Computed values

protonolysis reaction MoF6 + (CH3)3CNH2 → Mo((CH3)3CNH)F5 + HF in the gas phase
functional: ωB97M-V//ωB97X-D3(BJ)
Eckart-barrier tunneling enhancement factor at the highest saddle point at 100 °C: 1
Eckart-barrier tunneling enhancement factor at the highest saddle point at 200 °C: 1
Eckart-barrier tunneling enhancement factor at the highest saddle point at 300 °C: 1
Eckart-barrier tunneling enhancement factor at the highest saddle point at 400 °C: 1

oxidative addition RhH(CO)3(g) + HI(g) → RhH2I(CO)3(g)
functional: ωB97M-V//ωB97X-D3(BJ)
Eckart-barrier tunneling enhancement factor at the highest saddle point at 100 °C: 1
Eckart-barrier tunneling enhancement factor at the highest saddle point at 200 °C: 1
Eckart-barrier tunneling enhancement factor at the highest saddle point at 300 °C: 1
Eckart-barrier tunneling enhancement factor at the highest saddle point at 400 °C: 1

gas-phase oxidative addition Ru(chd)(CO)2 + HCl → RuH(chd)Cl(CO)2, chd: 1,3-cyclohexadiene
functional: ωB97M-V//ωB97X-D3(BJ)
Eckart-barrier tunneling enhancement factor at the highest saddle point at 100 °C: 1
Eckart-barrier tunneling enhancement factor at the highest saddle point at 200 °C: 1
Eckart-barrier tunneling enhancement factor at the highest saddle point at 300 °C: 1
Eckart-barrier tunneling enhancement factor at the highest saddle point at 400 °C: 1

gas-phase reaction HfI4 + Si(NH2)4 → Hf(NH2)I3 + SiI(NH2)3, second reactant: a molecular model of an amino group; surface modeled: silicon nitride
functional: ωB97M-V//ωB97X-D3(BJ)
remark: another of the model's groups binds in the highest saddle, which may lie too low
Eckart-barrier tunneling enhancement factor at the highest saddle point at 100 °C: 1
Eckart-barrier tunneling enhancement factor at the highest saddle point at 200 °C: 1
Eckart-barrier tunneling enhancement factor at the highest saddle point at 300 °C: 1
Eckart-barrier tunneling enhancement factor at the highest saddle point at 400 °C: 1

gas-phase abstraction Ru(PhEt)(chd) + OH → Ru(cyclo[C(CHCH3)CHCHCHCHCH])(chd) + H2O, PhEt: ethylbenzene, chd: 1,3-cyclohexadiene
functional: ωB97M-V//ωB97X-D3(BJ)
Eckart-barrier tunneling enhancement factor at the highest saddle point at 100 °C: 1
Eckart-barrier tunneling enhancement factor at the highest saddle point at 200 °C: 1
Eckart-barrier tunneling enhancement factor at the highest saddle point at 300 °C: 1
Eckart-barrier tunneling enhancement factor at the highest saddle point at 400 °C: 1

formation of Mo(BCl2O)ClF4 from MoOF4 and BCl3 via gas-phase addition
functional: ωB97M-V//ωB97X-D3(BJ)
Eckart-barrier tunneling enhancement factor at the highest saddle point at 100 °C: 1
Eckart-barrier tunneling enhancement factor at the highest saddle point at 200 °C: 1
Eckart-barrier tunneling enhancement factor at the highest saddle point at 300 °C: 1
Eckart-barrier tunneling enhancement factor at the highest saddle point at 400 °C: 1

the gas-phase ligand exchange MoO2Br2 + Al(C2H5)3 → MoO2(C2H5)Br + Al(C2H5)2Br
functional: ωB97M-V//ωB97X-D3(BJ)
Eckart-barrier tunneling enhancement factor at the highest saddle point at 100 °C: 1
Eckart-barrier tunneling enhancement factor at the highest saddle point at 200 °C: 1
Eckart-barrier tunneling enhancement factor at the highest saddle point at 300 °C: 1
Eckart-barrier tunneling enhancement factor at the highest saddle point at 400 °C: 1

the gas-phase ligand exchange Ga(CH3)3 + Si2H6 → GaH(CH3)2 + CH3SiH2SiH3
functional: ωB97M-V//ωB97X-D3(BJ)
Eckart-barrier tunneling enhancement factor at the highest saddle point at 100 °C: 1.1
Eckart-barrier tunneling enhancement factor at the highest saddle point at 200 °C: 1.1
Eckart-barrier tunneling enhancement factor at the highest saddle point at 300 °C: 1
Eckart-barrier tunneling enhancement factor at the highest saddle point at 400 °C: 1

silylation channel of the gas-phase CuCl + SiHCl3 reaction leading to Cu(SiCl3) + HCl
functional: ωB97M-V//ωB97X-D3(BJ)
Eckart-barrier tunneling enhancement factor at the highest saddle point at 100 °C: 1
Eckart-barrier tunneling enhancement factor at the highest saddle point at 200 °C: 1
Eckart-barrier tunneling enhancement factor at the highest saddle point at 300 °C: 1
Eckart-barrier tunneling enhancement factor at the highest saddle point at 400 °C: 1

gas-phase reaction Al(CH3)3 + B(OH)(OSiH3)2 → Al(OB(OSiH3)2)(CH3)2 + CH4, second reactant: a molecular model of boron's hydroxyl; surface modeled: silica
functional: ωB97M-V//ωB97X-D3(BJ)
Eckart-barrier tunneling enhancement factor at the highest saddle point at 100 °C: 1
Eckart-barrier tunneling enhancement factor at the highest saddle point at 200 °C: 1
Eckart-barrier tunneling enhancement factor at the highest saddle point at 300 °C: 1
Eckart-barrier tunneling enhancement factor at the highest saddle point at 400 °C: 1

gas-phase silylation TiCpCl3 + SiH4 → Ti(SiH3)Cl3 + CpH
functional: ωB97M-V//ωB97X-D3(BJ)
Eckart-barrier tunneling enhancement factor at the highest saddle point at 100 °C: 2.3
Eckart-barrier tunneling enhancement factor at the highest saddle point at 200 °C: 1.6
Eckart-barrier tunneling enhancement factor at the highest saddle point at 300 °C: 1.4
Eckart-barrier tunneling enhancement factor at the highest saddle point at 400 °C: 1.3

formation of W(N(CH3)2)Cl4 and SiH3Cl from WCl5 and SiH3N(CH3)2 by gas-phase ligand exchange
functional: ωB97M-V//ωB97X-D3(BJ)
Eckart-barrier tunneling enhancement factor at the highest saddle point at 100 °C: 1
Eckart-barrier tunneling enhancement factor at the highest saddle point at 200 °C: 1
Eckart-barrier tunneling enhancement factor at the highest saddle point at 300 °C: 1
Eckart-barrier tunneling enhancement factor at the highest saddle point at 400 °C: 1

RhCl(CO)2 + N2O → RhOCl(CO)2 + N2 (O transfer, gas phase)
functional: ωB97M-V//ωB97X-D3(BJ)
Eckart transmission coefficient at 100 °C for the highest-energy transition state of the singlet path: 2.5
Eckart transmission coefficient at 200 °C for the highest-energy transition state of the singlet path: 1.7
Eckart transmission coefficient at 300 °C for the highest-energy transition state of the singlet path: 1.4
Eckart transmission coefficient at 400 °C for the highest-energy transition state of the singlet path: 1.3

gas-phase abstraction Ru(cymene)(tmm) + OH → Ru(cyclo[C(C(CH3)2)CHCHC(CH3)CHCH])(tmm) + H2O, cymene: p-cymene, tmm: trimethylenemethane
functional: ωB97M-V//ωB97X-D3(BJ)
Eckart-barrier tunneling enhancement factor at the highest saddle point at 100 °C: 1
Eckart-barrier tunneling enhancement factor at the highest saddle point at 200 °C: 1
Eckart-barrier tunneling enhancement factor at the highest saddle point at 300 °C: 1
Eckart-barrier tunneling enhancement factor at the highest saddle point at 400 °C: 1

gas-phase reaction MoO2Br2 + B(OH)(OSiH3)2 → MoO2(OB(OSiH3)2)Br + HBr, second reactant: a molecular model of boron's hydroxyl; surface modeled: silica
functional: ωB97M-V//ωB97X-D3(BJ)
remark: another of the model's groups binds in the highest saddle, which may lie too low
Eckart-barrier tunneling enhancement factor at the highest saddle point at 100 °C: 1.6
Eckart-barrier tunneling enhancement factor at the highest saddle point at 200 °C: 1.3
Eckart-barrier tunneling enhancement factor at the highest saddle point at 300 °C: 1.2
Eckart-barrier tunneling enhancement factor at the highest saddle point at 400 °C: 1.2

gas-phase reaction HfCpCl3 + cyclo[OSiH2OSiH2OSiH2OSiH2] → Hf(OSiH2OSiH2OSiH2OSiH2(cyclo[CHCHCHCHCH]))Cl3, second reactant: a molecular model of a siloxane ring of four Si; surface modeled: silica
functional: ωB97M-V//ωB97X-D3(BJ)
remark: another of the model's groups binds in the highest saddle, which may lie too low
Eckart-barrier tunneling enhancement factor at the highest saddle point at 100 °C: 1
Eckart-barrier tunneling enhancement factor at the highest saddle point at 200 °C: 1
Eckart-barrier tunneling enhancement factor at the highest saddle point at 300 °C: 1
Eckart-barrier tunneling enhancement factor at the highest saddle point at 400 °C: 1

gas-phase ligand exchange Ni(CH2CHCH2)Cp + SiH2Cl2 → NiCpCl + SiH2ClCH2CHCH2
functional: ωB97M-V//ωB97X-D3(BJ)
tunneling factor κ from the Eckart model at 100 °C for the triplet pathway's highest transition state: 1
tunneling factor κ from the Eckart model at 200 °C for the triplet pathway's highest transition state: 1
tunneling factor κ from the Eckart model at 300 °C for the triplet pathway's highest transition state: 1
tunneling factor κ from the Eckart model at 400 °C for the triplet pathway's highest transition state: 1

the gas-phase protolysis MoOCl4 + (CH3)2NNH2 → MoO(CH3N(CH3)NH)Cl3 + HCl
functional: ωB97M-V//ωB97X-D3(BJ)
Eckart-barrier tunneling enhancement factor at the highest saddle point at 100 °C: 1
Eckart-barrier tunneling enhancement factor at the highest saddle point at 200 °C: 1
Eckart-barrier tunneling enhancement factor at the highest saddle point at 300 °C: 1
Eckart-barrier tunneling enhancement factor at the highest saddle point at 400 °C: 1

gas-phase reaction MoOF4 + Si(NH2)(OSiH3)3 → Mo(OSi(OSiH3)3)(NH2)F4, second reactant: a molecular model of an amino group on oxide; surface modeled: silicon oxynitride
functional: ωB97M-V//ωB97X-D3(BJ)
Eckart-barrier tunneling enhancement factor at the highest saddle point at 100 °C: 1.1
Eckart-barrier tunneling enhancement factor at the highest saddle point at 200 °C: 1
Eckart-barrier tunneling enhancement factor at the highest saddle point at 300 °C: 1
Eckart-barrier tunneling enhancement factor at the highest saddle point at 400 °C: 1

gas-phase reaction HfCpCl3 + SiH(OSiH3)3 → HfHCl3 + Si(OSiH3)3(cyclo[CHCHCHCHCH]), second reactant: a molecular model of a hydride; surface modeled: silica
functional: ωB97M-V//ωB97X-D3(BJ)
remark: another of the model's groups binds in the highest saddle, which may lie too low
Eckart-barrier tunneling enhancement factor at the highest saddle point at 100 °C: 1
Eckart-barrier tunneling enhancement factor at the highest saddle point at 200 °C: 1
Eckart-barrier tunneling enhancement factor at the highest saddle point at 300 °C: 1
Eckart-barrier tunneling enhancement factor at the highest saddle point at 400 °C: 1

the gas-phase reaction Hf(CH3)2Cp2 + SiH3NHSiH3 → Hf(N(SiH3)2)(CH3)Cp2 + CH4, second reactant: a molecular model of an imide bridge; surface modeled: silicon nitride
functional: ωB97M-V//ωB97X-D3(BJ)
Eckart-barrier tunneling enhancement factor at the highest saddle point at 100 °C: 2.5
Eckart-barrier tunneling enhancement factor at the highest saddle point at 200 °C: 1.7
Eckart-barrier tunneling enhancement factor at the highest saddle point at 300 °C: 1.4
Eckart-barrier tunneling enhancement factor at the highest saddle point at 400 °C: 1.3

the gas-phase ligand exchange MoOCl4 + SiH(CH3)3 → MoH(O)Cl3 + SiCl(CH3)3
functional: ωB97M-V//ωB97X-D3(BJ)
Eckart-barrier tunneling enhancement factor at the highest saddle point at 100 °C: 1
Eckart-barrier tunneling enhancement factor at the highest saddle point at 200 °C: 1
Eckart-barrier tunneling enhancement factor at the highest saddle point at 300 °C: 1
Eckart-barrier tunneling enhancement factor at the highest saddle point at 400 °C: 1

MoCl4 + N2O → MoOCl4 + N2 (O transfer, gas phase)
functional: ωB97M-V//ωB97X-D3(BJ)
remark: spin-contaminated
Eckart transmission coefficient at 100 °C for the highest-energy transition state of the singlet path: 5
Eckart transmission coefficient at 200 °C for the highest-energy transition state of the singlet path: 2.4
Eckart transmission coefficient at 300 °C for the highest-energy transition state of the singlet path: 1.8
Eckart transmission coefficient at 400 °C for the highest-energy transition state of the singlet path: 1.5

the gas-phase ligand exchange SiH2Cl2 + AlI3 → SiHCl2I + AlHI2
functional: ωB97M-V//ωB97X-D3(BJ)
Eckart-barrier tunneling enhancement factor at the highest saddle point at 100 °C: 1
Eckart-barrier tunneling enhancement factor at the highest saddle point at 200 °C: 1
Eckart-barrier tunneling enhancement factor at the highest saddle point at 300 °C: 1
Eckart-barrier tunneling enhancement factor at the highest saddle point at 400 °C: 1

reaction Hf(N(CH3)2)4(g) + SiH4(g) → Hf(N(CH3)2)3(SiH3)(g) + HN(CH3)2(g)
functional: ωB97M-V//ωB97X-D3(BJ)
Eckart-barrier tunneling enhancement factor at the highest saddle point at 100 °C: 3.2
Eckart-barrier tunneling enhancement factor at the highest saddle point at 200 °C: 2.1
Eckart-barrier tunneling enhancement factor at the highest saddle point at 300 °C: 1.6
Eckart-barrier tunneling enhancement factor at the highest saddle point at 400 °C: 1.4

silylation channel of the gas-phase TiCl4 + Si2Cl6 reaction leading to Ti(SiCl3)Cl3 + SiCl4
functional: ωB97M-V//ωB97X-D3(BJ)
Eckart-barrier tunneling enhancement factor at the highest saddle point at 100 °C: 1
Eckart-barrier tunneling enhancement factor at the highest saddle point at 200 °C: 1
Eckart-barrier tunneling enhancement factor at the highest saddle point at 300 °C: 1
Eckart-barrier tunneling enhancement factor at the highest saddle point at 400 °C: 1

gas-phase ligand exchange between HfI4 and Si2H6 to form HfHI3 and SiH3SiH2I
functional: ωB97M-V//ωB97X-D3(BJ)
Eckart-barrier tunneling enhancement factor at the highest saddle point at 100 °C: 1
Eckart-barrier tunneling enhancement factor at the highest saddle point at 200 °C: 1
Eckart-barrier tunneling enhancement factor at the highest saddle point at 300 °C: 1
Eckart-barrier tunneling enhancement factor at the highest saddle point at 400 °C: 1

gas-phase abstraction Ta((CH3)3CN)(N(CH3)2)3 + H → Ta(CH3C(CH2)(CH3)N)(N(CH3)2)3 + H2
functional: ωB97M-V//ωB97X-D3(BJ)
Eckart-barrier tunneling enhancement factor at the highest saddle point at 100 °C: 3.8
Eckart-barrier tunneling enhancement factor at the highest saddle point at 200 °C: 2.2
Eckart-barrier tunneling enhancement factor at the highest saddle point at 300 °C: 1.7
Eckart-barrier tunneling enhancement factor at the highest saddle point at 400 °C: 1.5

gas-phase abstraction TiCpCl3 + CH3 → TiCpCl2 + CH3Cl
functional: ωB97M-V//ωB97X-D3(BJ)
Eckart-barrier tunneling enhancement factor at the highest saddle point at 100 °C: 1.4
Eckart-barrier tunneling enhancement factor at the highest saddle point at 200 °C: 1.2
Eckart-barrier tunneling enhancement factor at the highest saddle point at 300 °C: 1.1
Eckart-barrier tunneling enhancement factor at the highest saddle point at 400 °C: 1.1

formation of Mo(OH)2F4 from MoOF4 and H2O via gas-phase addition
functional: ωB97M-V//ωB97X-D3(BJ)
Eckart-barrier tunneling enhancement factor at the highest saddle point at 100 °C: 5.1
Eckart-barrier tunneling enhancement factor at the highest saddle point at 200 °C: 2.5
Eckart-barrier tunneling enhancement factor at the highest saddle point at 300 °C: 1.8
Eckart-barrier tunneling enhancement factor at the highest saddle point at 400 °C: 1.5

the gas-phase oxidative addition WCp2 + HCl → WHCp2Cl
functional: ωB97M-V//ωB97X-D3(BJ)
tunneling factor κ from the Eckart model at 100 °C for the triplet pathway's highest transition state: 1
tunneling factor κ from the Eckart model at 200 °C for the triplet pathway's highest transition state: 1
tunneling factor κ from the Eckart model at 300 °C for the triplet pathway's highest transition state: 1
tunneling factor κ from the Eckart model at 400 °C for the triplet pathway's highest transition state: 1

gas-phase reaction Al(CH3CH(CH3)O)(CH3)2 + Si(OCH3)(OSiH3)3 → Al(CH3CH(CH3)O)(CH3O)(CH3) + Si(CH3)(OSiH3)3, second reactant: a molecular model of a methoxy group; surface modeled: silica
functional: ωB97M-V//ωB97X-D3(BJ)
Eckart-barrier tunneling enhancement factor at the highest saddle point at 100 °C: 1
Eckart-barrier tunneling enhancement factor at the highest saddle point at 200 °C: 1
Eckart-barrier tunneling enhancement factor at the highest saddle point at 300 °C: 1
Eckart-barrier tunneling enhancement factor at the highest saddle point at 400 °C: 1